Simulation summary

C10H14N2O4 (P-1) / HSE06 / calculated least direct gap: 2.18 eV / calculated band gap with spin-orbit coupling: 2.10 eV
TlNpO2(CO3) (P63/mmc) / HSE06 / calculated least direct gap: 4.10 eV
cesium plutonium selenide (Cs₂Pu₃Se₆) (C2/m) / HSE06 / calculated least direct gap: 0.85 eV
barium iron rhodium oxide (Ba₃Fe₂RhO₉) (P6₃mc) / HSE06 / calculated least direct gap: 1.06 eV